Calculated properties

With DFT (PBEsol), we obtain for a (10-10)-oriented surface of Ta2VFe3 in P6_3/mmc (d_slab = 8.4 Å) a density of states within about 0.2 eV of the Fermi energy of 1.394 states/eV per atom, a spin polarization near the Fermi level of -13.91 % and a largest local magnetic moment (spin contribution) of 1.906 Bohr magnetons.

With r²SCAN+rVV10, we obtain for a (100)-oriented surface of titanium monosilicide (TiSi) in Cmmm (d_slab = 9.0 Å) a density of states within about 0.2 eV of the Fermi energy of 0.730 states/eV per atom.

Calculations on Pt2AgB in R3m with DFT (r2SCAN) yield a density of states within about 0.2 eV of the Fermi energy of 0.222 states/eV per atom and a mean carrier speed at the Fermi energy of 7.380 10⁵ m/s.

With DFT-LDA, we obtain for the (100) surface of Zr3TiN4 in I4/mmm (6.7 Å film) (remark: doubtful) a density of states within about 0.2 eV of the Fermi energy of 0.399 states/eV per atom.

With DFT (PBEsol), we obtain for a (100)-oriented surface of Au4Ag5In in C2/m (d_slab = 21.7 Å) (remark: doubtful) a density of states within about 0.2 eV of the Fermi energy of 0.251 states/eV per atom.

Calculations on a (100)-oriented surface of YZrAs in P4/nmm (d_slab = 6.1 Å) with hybrid DFT (HSE06) yield a density of states within about 0.2 eV of the Fermi energy of 0.678 states/eV per atom.

Calculations on the (110) surface of La8Ag2Al in C2/m (9.8 Å film) with DFT (PBEsol) yield a density of states within about 0.2 eV of the Fermi energy of 1.367 states/eV per atom.

Calculations on a (11-20)-oriented surface of PtPdNi2 in R-3m (d_slab = 4.0 Å) with DFT (PBEsol) yield a density of states within about 0.2 eV of the Fermi energy of 1.843 states/eV per atom, a spin polarization near the Fermi level of -59.97 % and a largest local magnetic moment (spin contribution) of 0.892 Bohr magnetons.

Calculations on the (0001) surface of Co4Ni3 in P63/m (9.9 Å film) with HSEsol yield a density of states within about 0.2 eV of the Fermi energy of 0.226 states/eV per atom and a largest local magnetic moment (spin contribution) of 2.147 Bohr magnetons.

With BEEF-vdW, we obtain for a (010)-oriented surface of Ba3LaO4 in C2/m (d_slab = 3.8 Å) a density of states within about 0.2 eV of the Fermi energy of 0.417 states/eV per atom.

With MS1, we obtain for a (001) thin film of Ti3In (film thickness ca. 10 Å, Miller–Bravais indices {10-10} in the hexagonal parent, Ga substitution at the outermost In positions) a density of states within about 0.2 eV of the Fermi energy of 1.036 states/eV per atom.

With mBEEF, we obtain for HfZrVN3 in Imm2 a density of states within about 0.2 eV of the Fermi energy of 0.179 states/eV per atom, a spin polarization near the Fermi level of -27.15 % and a largest local magnetic moment (spin contribution) of 2.226 Bohr magnetons.

Calculations on a (010)-oriented surface of La3Ru2Cu4 in C2/m (d_slab = 6.3 Å) with DFT (PBEsol) yield a density of states within about 0.2 eV of the Fermi energy of 0.619 states/eV per atom.

Calculations on a (110)-oriented surface of TiPtCuAl in F-43m (d_slab = 10.8 Å) with hybrid DFT (HSE06) yield a density of states within about 0.2 eV of the Fermi energy of 0.225 states/eV per atom.

With DFT (PBEsol), we obtain for YHf2Rh3 in P4/mmm a density of states within about 0.2 eV of the Fermi energy of 0.794 states/eV per atom.

Calculations on a 2D sheet of nickel selenide (NiSe) in R-3m (layer number N = 1) with optB86b-vdW yield a density of states within about 0.2 eV of the Fermi energy of 0.820 states/eV per atom.

With DFT (PBEsol), we obtain for a (010)-oriented surface of TiAl2 in Pmmn (d_slab = 9.4 Å) a density of states within about 0.2 eV of the Fermi energy of 0.827 states/eV per atom.

With DFT (PBEsol), we obtain for a (11-20)-oriented surface of Sc4GaGeC2 in P-6m2 (d_slab = 4.9 Å) a density of states within about 0.2 eV of the Fermi energy of 0.294 states/eV per atom.

Calculations on a (11-20)-oriented surface of 4H-silver in P6_3/mmc (d_slab = 8.6 Å) with hybrid DFT (HSE06) (remark: doubtful) yield a density of states within about 0.2 eV of the Fermi energy of 0.122 states/eV per atom.

With DFT (PBEsol), we obtain for the (110) surface of Ag3Cu7 in P4/mmm (6.0 Å film) (remark: doubtful) a density of states within about 0.2 eV of the Fermi energy of 0.436 states/eV per atom.

Calculations on a (110)-oriented surface of ordered Ba0.5Sr0.5 in I4_1/amd (d_slab = 10.1 Å) with DFT (PBEsol) yield a density of states within about 0.2 eV of the Fermi energy of 1.251 states/eV per atom.

Calculations on GdPdSb2 in P4/nmm with DFT (PBEsol) yield a density of states within about 0.2 eV of the Fermi energy of 0.719 states/eV per atom, a spin polarization near the Fermi level of -14.52 % and a largest local magnetic moment (spin contribution) of 6.963 Bohr magnetons.

Calculations on a (100)-oriented surface of Pd2CuAl in I4/mmm (d_slab = 10.0 Å) with hybrid DFT (HSE06) yield a density of states within about 0.2 eV of the Fermi energy of 0.262 states/eV per atom.

With DFT (PBEsol), we obtain for the (010) surface of In6Ga2Bi in C2/m (4.7 Å film) (remark: doubtful) a density of states within about 0.2 eV of the Fermi energy of 0.357 states/eV per atom.